First-principles data

WAlO4 (Cmmm), +1.2% biaxial strain in the (010) plane by HSE06 => N(E) within ~0.2 eV of EF 0.059 states/eV per atom, strain energy 5.545 meV/atom, direction-averaged in-plane stress σip (positive for tension) 7.271 GPa
HfNb₄ intermetallic (C2/m) by PET-OMat-S (machine-learned potential) => ΔHf 0.04 eV atom⁻¹
Mg₂SiGe₂ (Cm) by r2SCAN => lowest zone-center optical phonon frequency (negative if imaginary) 67.68 1/cm
LaSeAt (R-3m) by r2SCAN+D3(BJ) => theoretical band-gap energy 2.49 eV
Al₂B₄N₃P₃ (C222), uniaxially strained by -1.5% along [100] by PET-OMat-S (machine-learned potential) => volume per atom 10.3 Å³/atom
CsKAgSb (P21/m), -3.6% biaxial strain in the (001) plane by PBEsol => lowest zone-center optical phonon frequency (negative if imaginary) 40.79 1/cm
NiAu intermetallic (P4/nmm), at p = 8 GPa by r2SCAN (remark: doubtful: two programs disagree under PBEsol) => cell length a 2.834 angstrom, cell length c 6.716 angstrom, maximum distance from Ni to its first-shell neighbors 2.932 angstrom
lead zinc selenide (Pb₂ZnSe₃) (Cc), constrained to the Cd₂ZnSe₃ lattice by PBEsol (remark: without LO-TO splitting) => maximum zone-center phonon frequency (no LO-TO splitting) 256 1/cm
PbSnK₄Se₂Te₂ (Pm) by mBEEF => volume per atom 40.7 Å³/atom
Pd (Fm-3m), +1.6% biaxial strain in the (110) plane by PBEsol => N(E) within ~0.2 eV of EF 2.226 states/eV per atom, average band velocity magnitude at EF 2.954 10⁵ m/s, orientationally averaged unscreened plasma frequency 7.388 eV, ρ0λ averaged over transport directions 4.164 10⁻¹⁶ Ω m², strain energy 6.251 meV/atom, direction-averaged in-plane stress σip (positive for tension) 4.405 GPa; vs measured: unstrained Pd (Fm-3m): plasma energy = 5.5 eV
Ca₄SbAs (P4/mmm) by PBEsol => N(E) within ~0.2 eV of EF 0.483 states/eV per atom, shear modulus (VRH average) 22.18 GPa, isotropic Young's modulus in the Voigt–Reuss–Hill (VRH) scheme 55.98 GPa, elastic constant C11 66.82 GPa, elastic constant C12 33.90 GPa, elastic constant C13 16.62 GPa
CSe2 (Cmce), at 4.5 GPa by rVV10 => theoretical band-gap energy 0.83 eV
MgYIn2O (P4/mmm) by HSE06 => N(E) within ~0.4 eV of EF 0.386 states/eV per atom, ω_max(Γ) of the simulation cell 367.9 1/cm
Heusler InCu₂Zr, at p = 2 GPa by PBEsol (remark: without LO-TO splitting) => maximum zone-center phonon frequency (no LO-TO splitting) 199 1/cm
vanadium chromium boride (VCrB₂) (Amm2), at p = 5 GPa by PBEsol => volume per atom 8.3 Å³/atom
Zr₄ZnGa intermetallic (I422) by HSE06 => theoretical band-gap energy 0.00 eV
sodium scandium indium chloride (Na₂ScInCl₆) (R3) by PET-OMat-S (machine-learned potential) (remark: without LO-TO splitting) => maximum zone-center phonon frequency (no LO-TO splitting) 266 1/cm
nickel silicide (NiSi) (P4/nmm) by PBEsol => ΔHf -0.55 eV atom⁻¹; vs measured: NiSi (Pnma): formation enthalpy = -20.5 kcal/mol, or -0.444 eV/atom (298 K)
Al₄GaAs₂P₃ (I4̄m2) by vdW-DF-cx => directionally averaged hole effective mass (harmonic mean) 0.303 m_0
Si7C (I-42m), at 2.5 GPa by PET-OMat-S (machine-learned potential) => average κL at 300 K 85.16 W m⁻¹ K⁻¹, κ_lat ⊥ c at 300 K 90.45 W m⁻¹ K⁻¹, lattice contribution to the c-axis thermal conductivity at 300 K 74.58 W m⁻¹ K⁻¹, lattice thermal conductivity (κxx + κyy + κzz)/3 at 300 K with one isotope per element 89.30 W m⁻¹ K⁻¹
potassium sodium barium bromide (KNaBa₂Br₆) (R3), (0001) biaxial strain, ε = +0.75% by evGW@r2SCAN => theoretical minimum direct band gap 7.553 eV
Li₂ClI (I4̄2d), (001) biaxial strain, ε∥ = +3%, ε⊥ = 0 by PBEsol => lowest zone-center optical phonon frequency (negative if imaginary) 56.47 1/cm, average high-frequency dielectric constant 2.936, direction-averaged n(0) 1.714, optical birefringence (extraordinary minus ordinary) 0.006
Ba₂Rh₂Al intermetallic (R3̄m) by MVS => N(E) within ~0.2 eV of EF 0.545 states/eV per atom
palladium nickel oxide (PdNiO₂) (R3̄m) by TM => theoretical band-gap energy 0.00 eV